DFT results

Formula, Symmetry, System, Theory, Remark, Result
perovskite-phase SrTiO3 with La occupying 1 of the Sr sites and Al occupying 1 of the Ti sites in 4 formula units, -, "lowest-energy configuration found, (110) film under +2% biaxial strain, space group P1, pseudocubic axes with a ≤ b", DFT-PBEsol, "not checked against measurements; functionals disagree on how polar it is; for one orientation of the dopants; the cell is polar, so this may be a frozen ferroelectric's response; omits the quantum motion that keeps real SrTiO3 non-polar; includes local shifts around the defects", polarization P from ionic displacements and formal charges 8.1 μC/cm²
titanium(III) nitride, "Fm-3m, cubic", "Pt solute, rich limits from the elemental reference phases or the onset of spontaneous vacancy formation, neglecting secondary compound phases", optB86b-vdW on r2SCAN geometries, not checked against measurements, "equilibrium Ea for interstitial diffusion from the ground-state site, Ti-rich 7.48 eV; equilibrium Ea for interstitial diffusion from the ground-state site, N-rich 7.47 eV"
fluorinated anatase TiO2(101) at 10.3 F/nm², -, "reaction Ti* + 4 F* + 4 Hacac(g) → Ti vacancy + Ti(acac)4(g) + 4 HF(g) at a top Ti atom (originally bonded to 4 O and 2 F), 1.16 nm² surface cell", rev-vdW-DF2//r2SCAN+rVV10, r2SCAN+rVV10 missed its lab check on which materials etch, total reaction energy per atom removed 4.58 eV
ditantalum silicide, "I4/mcm, tetragonal", crystal structure from r2SCAN, DFT-HSE06, -, "(ρ₀λ)_a, constant mean free path 18.2 ×10⁻¹⁶ Ω m²; resistivity–mean free path product for transport along c, constant-λ approximation 14.0 ×10⁻¹⁶ Ω m²; resistivity scaling figure of merit ρλ (constant-λ approximation, from orientation-averaged σ) 16.5 ×10⁻¹⁶ Ω m²"